{"compound": "gaseous Co(iPr-dad)2", "system": "10 Pa in 100 Pa of N2, iPr-dad: 1,4-diisopropyl-1,4-diazabutadiene", "method": "unimolecular rate theory on ωB97M-V//PBE0-D3(BJ)", "remark": "this method missed its lab check on main-group rates; faster routes may be missing; spin-contaminated", "log10 of the upper limit to the total single-step unimolecular decomposition rate in s⁻¹ at 100 °C": -11.2, "log10 of the upper limit to the total single-step unimolecular decomposition rate in s⁻¹ at 200 °C": -4.6, "log10 of the upper limit to the total single-step unimolecular decomposition rate in s⁻¹ at 300 °C": -0.4, "log10 of the upper limit to the total single-step unimolecular decomposition rate in s⁻¹ at 400 °C": 2.6, "lower-limit temperature for total one-step unimolecular decomposition at 0.01 s⁻¹ [°C]": 255}
{"compound": "Y2CuGe6", "space_group": "Amm2, #38", "system": "after r2SCAN structural relaxation, unit cell with b < a < c", "method": "DFT (PBEsol)", "ballistic conductance per unit area across the (111) plane [×10¹⁵ S/m²]": 0.323}